Simulation summary

Formula	Symmetry	Theory	Formation enthalpy [eV per atom]
KTi3ON3	P4/nmm	r2SCAN	-1.9